{"compound": "IrSi", "space_group": "Pnma, orthorhombic", "system": "C trapped at a vacancy of Si, C adjacent to 4 Ir", "method": "DFT (r2SCAN)", "d_min(C-Ir) [Å]": 2.06, "distance from C to the nearest ideal Si lattice site (vacant) [Å]": 0.85}
{"compound": "polar orthorhombic Hf₀.₅Zr₀.₅O₂ (space group Pca2_1) with 12.5% of the cations replaced by Al and 12.5% by Ta", "system": "unstressed, a single quasi-random Hf₁₂Zr₁₂Al₄Ta₄O₆₄ supercell, uniform P reversal in which polar and spacer layers trade places", "method": "r2SCAN+rVV10", "mean anion travel with respect to the cation sublattice [Å]": 0.394, "effective charge of an anion over its travel [e]": -1.92}
{"compound": "the gas-phase reaction PH2(OiPr) → PH2(OH) + propene", "method": "ωB97M(2)//PBE0-D3(BJ)", "remark": "not checked against measurements", "heat of reaction at 298 K (ΔH, negative if exothermic) [kJ mol⁻¹]": 76.3}
{"compound": "HCl on NH₂-functionalized α-cristobalite SiO₂(101) (4.9 NH₂ per nm²)", "system": "coverage 0.61 × 10¹⁴ cm⁻², molecular state", "method": "RPBE-D3//r2SCAN+rVV10", "remark": "not checked against measurements; the surface is metastable, as it has a lower form; at best metastable, as a reacted form is lower in r2SCAN+rVV10", "adsorption energy (negative if bound) [eV]": -0.42}
{"compound": "decomposition of the BF adsorbate to B and F adatoms on rhodium (111)", "method": "harmonic transition-state theory on rev-vdW-DF2", "remark": "this method missed its lab check on barriers", "decadic logarithm of the forward rate coefficient in s⁻¹ at 200 °C": -14.3, "decadic logarithm of the forward rate coefficient in s⁻¹ at 300 °C": -9.6, "decadic logarithm of the forward rate coefficient in s⁻¹ at 400 °C": -6.2, "log10 of the backward rate constant in site⁻¹ s⁻¹ at 300 °C and unit coverages": 7.9}
{"compound": "isolated F⁰–Ne⁰ atom pair", "system": "lowest state identified, spin-unrestricted SCF", "method": "scalar-relativistic r2SCAN", "spin-squared expectation value ⟨S²⟩ at 0.3 Å": 8.75, "spin-squared expectation value ⟨S²⟩ at 0.35 Å": 8.75, "spin-squared expectation value ⟨S²⟩ at 0.4 Å": 3.77, "spin-squared expectation value ⟨S²⟩ at 0.45 Å": 0.87, "spin-squared expectation value ⟨S²⟩ at 0.5 Å": 0.75, "spin-squared expectation value ⟨S²⟩ at 0.6 Å": 0.75}
{"compound": "ZnGaInO₄", "space_group": "P2/m, monoclinic", "system": "vacancy on the In sublattice next to N substituting for O (VIn–NO), Ga and Zn ordered in rows, charge 0, spin 1, on the In site with 6 O at a mean 2.19 Å and the O site with 1 Ga and 3 In at a mean 2.15 Å, about C1 symmetry, nucleus: N with 1 O at 1.23 Å, 1 Zn at 2.13 Å and 2 In at 2.36 to 2.45 Å, part of the defect and with the most spin", "method": "hybrid DFT (HSE06)", "¹⁴N isotropic hyperfine coupling constant [MHz]": 9.84, "axial part b of the ¹⁴N hyperfine interaction (A∥ = a_iso + 2b) [MHz]": -11.7, "CQ(¹⁴N) [MHz]": 1.66, "η_EFG": 0.15, "spin-up minus spin-down electron count in the atom's Voronoi cell [electrons]": 0.864, "s contribution to the site's PAW-sphere spin magnetisation [electrons]": 0.017}
{"compound": "gas-phase dissociative ionization e⁻ + Rh(EtCp)(C2H4)2 → Rh(C2H4)2⁺ + EtCp + 2 e⁻", "method": "B2GP-PLYP-D3(BJ)//ωB97X-D3(BJ)", "remark": "not checked against measurements; a ground state's spin is unsure", "reaction threshold energy from thermochemistry at 0 K [eV]": 10.72}
{"compound": "the gas-phase dissociation SeOBr⁻ → SeO + Br⁻", "method": "ωB97M-V//ωB97X-D3(BJ)", "remark": "not checked against measurements; a ground state's spin is unsure", "D(0 K) [eV]": 0.74}
{"compound": "OH-terminated amorphous HfO₂ (6.7 OH nm⁻²)", "system": "reaction O-[C4H12NSi]* + HfCl4 → O-HfCl3* + [C4H12NSi]Cl at a full inhibitor layer of bis(dimethylamino)dimethylsilane (bound by SiMe2(NMe2)2 + H* → SiC4H12N* + C2H7N; 1.7 per nm²), less one molecule per cell,, 1.19 nm² periodic slab model", "method": "optB88-vdW//r2SCAN+rVV10", "remark": "not checked against measurements; one patch of a glass that a learned potential made; other bonds change too", "reaction energy to the adsorbed products, relative to the separated reactants [eV]": -0.70, "E(separated products) − E(separated reactants) [eV]": 0.00}
{"compound": "Fe adatom on free-standing 1H-TaS₂ monolayer with a Ta monovacancy", "system": "as adsorbed", "method": "rev-vdW-DF2", "atoms-in-molecules (AIM) charge on Fe [e]": 0.67, "Hirshfeld spin moment of Fe [μ_B]": 0.00, "N↑ − N↓ [μ_B]": 0, "shortest Fe–S interatomic distance [Å]": 2.34}
{"compound": "GaMe3 adsorbed on bare Pt(111)", "system": "coverage 0.94 per nm², reacted: split into GaCH3 (on Pt) and 2 × CH3 (on Pt), 2 Ga-C bonds opened", "method": "rev-vdW-DF2", "minimum Ga-Pt distance between adsorbate Ga and surface Pt [Å]": 2.47}
{"compound": "an extra Co atom in amorphous Si3N4", "system": "charge -1, Fermi level at mid-gap, mean over cells' lowest sites", "method": "DD-PBE0 on r2SCAN geometries", "remark": "not checked against measurements; a learned potential made the glass; the guest binds to a flaw of the glass in some cells; this method may prefer other sites", "E_sol vs. isolated Co atom [eV]": -1.96}
{"compound": "CoH(PF₃)₃* → CoH(PF₃)₂* + PF₃* on Si-terminated CoSi₂(111)", "method": "rev-vdW-DF2", "remark": "this method puts whole depositions too far uphill", "reaction energy for separately adsorbed reactants and products [eV]": -0.95}
{"compound": "the reaction Rh(acac)* → Rh(CH3C(O)CC(CH3)O)* + H* on Al/Rh-terminated RhAl(110)", "system": "acac: acetylacetonate", "method": "r2SCAN+rVV10//rev-vdW-DF2", "remark": "the same calculation in rev-vdW-DF2 missed its lab check", "forward barrier Ea,fwd, referenced to the adsorbed reactant [eV]": 0.75}
{"compound": "the aqueous cleavage of the Si-Si bond of SiH2(OH)-Si(OH)3 (a cluster model of silicon) by HF", "system": "3 further explicit waters, etchant at 1 mol/L, associative path", "method": "LC-ωPBE-D3(BJ)/SMD//B3LYP-D4", "remark": "this method missed its lab check", "Gibbs free energy of the reactant complex relative to the separated reactants at 25 °C [kJ mol⁻¹]": 15.0, "relative Gibbs free energy of TS1 (Si-F bond forming and 2 H transfers, 25 °C, separated reactants set to zero) [kJ mol⁻¹]": 78.2, "Gibbs free energy of the first intermediate (adduct) relative to the separated reactants at 25 °C [kJ mol⁻¹]": 50.7, "Gibbs free energy of TS2 (Si–Si bond cleavage) relative to the separated reactants at 25 °C [kJ mol⁻¹]": 107.5, "G_rel of intermediate 2 after bond scission and attachment of a new group to the center (25 °C, reference: separated reactants) [kJ mol⁻¹]": 93.0, "G(product complex) − G(separated reactants) at 25 °C [kJ mol⁻¹]": -104.0}
{"compound": "isolated Cl⁰–Zn⁰ atom pair", "system": "lowest electronic state found, classical scattering, repulsive part of the potential, Cl projectile on a stationary Zn target, lab-frame energy", "method": "scalar-relativistic r2SCAN", "remark": "not checked against measurements", "−(1/N)(dE/dx)_n at E = 154 eV [eV Å²]": 224, "−(1/N)(dE/dx)_n at E = 463 eV [eV Å²]": 394, "−(1/N)(dE/dx)_n at E = 1542 eV [eV Å²]": 693, "−(1/N)(dE/dx)_n at E = 4627 eV [eV Å²]": 992}
{"compound": "F-covered Si(111) with one adatom bound to each topmost Si", "system": "etch step (*Si)3SiF + H2O(g) → (*Si)3Si(OH) + HF(g) (H2O replacing F), lateral cell size: 1.15 nm²", "method": "r2SCAN+rVV10", "remark": "not checked against measurements", "initial-state adsorption energy Ead (negative for binding) [eV]": -0.29, "net energy change from isolated reactants to isolated products [eV]": 0.27, "energy change on forming the adsorbed products from the separated reactants [eV]": -0.02, "desorption energy of the gas-phase product [eV]": 0.29}
{"compound": "β-Si3N4(0001) with 6.0 NH2 and 6.0 NH per nm²", "system": "surface N atom (bonded to 2 H and Si, and to Hf of the adsorbate; donating an H bond to N; 0.1 Å above the adsorbate-free surface's top heavy atom; one of 2 alike) beside the adsorbed product of the step N-H* + N-Hf(NH2)3* → (N)2Hf(NH2)2* + NH3 (earlier: HfCl4 binds at N-H and loses Cl as HCl, then NH3 replaces the grafted group's Cl with NH2, releasing HCl (three times)), coverage 0.67 per nm²", "method": "PBEsol ΔSCF on r2SCAN+rVV10 geometries", "remark": "its lab check passed, but had no case like this; the product may have lower forms", "N 1s core-electron binding energy (CEBE) from the adsorbate-free substrate's vacuum level on a scale anchored to one measured line [eV]": 402.57, "EB(N 1s) − EB(substrate N 1s) [eV]": 2.02}
{"compound": "HBr on hydroxylated β-Ga₂O₃(010) carrying 5.8 on-top and 5.8 bridging OH groups per square nanometre", "system": "coverage 0.73 per nm², reacted: split into Br (on Ga) and H (on O), 1 Br-H bond opened", "method": "RPBE-D3//r2SCAN+rVV10", "remark": "not checked against measurements; other products may be lower", "reactive adsorption energy relative to the gas-phase molecule (negative = exothermic) [eV]": -1.38}
{"compound": "one Ir atom on free-standing monolayer 1H-MoSe2 with a vacancy of one Mo and all its six Se neighbours", "method": "HSE06+rVV10 on r2SCAN+rVV10 geometries", "remark": "the same calculation in r2SCAN+rVV10 missed its lab check; includes a lasting relaxation of the sheet; the empty opening is metastable", "depth of the deepest binding site below the free-atom energy (positive if bound) [eV]": 8.22, "energy of the most strongly bound site measured from the adatom state on the pristine sheet [eV]": -5.42}
{"compound": "Ru(0001) (clean surface)", "system": "surface Ru atom (bonded to 9 Ru, and to N of the adsorbate; 0.1 Å above the adsorbate-free surface's top heavy atom; one of 2 alike) beside the adsorbed product of the step Ti(NMe2)4 → Ti(NMe2)3* + NMe2*, coverage = 0.99/nm2", "method": "r2SCAN+rVV10", "remark": "the product may have lower forms", "minimum Ru–Ru bond length [Å]": 2.58, "longest Ru–Ru bond length [Å]": 2.81, "interatomic distance of the Ru-N bond (substrate to adsorbate) [Å]": 2.21}
{"compound": "gas-phase dissociative ionization e⁻ + AlMe2(NMe2) → AlMe(NMe2) + CH3⁺ + 2 e⁻", "method": "PBE0-D3(BJ)//ωB97X-D3(BJ)", "remark": "not checked against measurements", "reaction threshold energy from thermochemistry at 0 K [eV]": 13.41}
{"compound": "a-InZnO (In:Zn = 1:3)", "system": "Zn atom (neighbours O at 1.94, 1.99, 2.01 and 2.09 Å; H at 2.18 Å; nearest metal Zn at 2.69 Å; 2.18 Å from the defect) at interstitial H (charge 0; as H on metal; nearest metals Zn at 1.9 Å, Zn at 2.2 Å, Zn at 2.7 Å, Zn at 2.7 Å and Zn at 2.9 Å)", "method": "HSE06 on r2SCAN geometries", "remark": "a learned potential made the glass; this form is never the stable one in HSE06", "atomic s spin population ρs in the PAW sphere [electrons]": -0.006, "p-orbital spin population in the atom's PAW sphere [electrons]": -0.004, "d-orbital spin population in the atom's PAW sphere [electrons]": 0.011}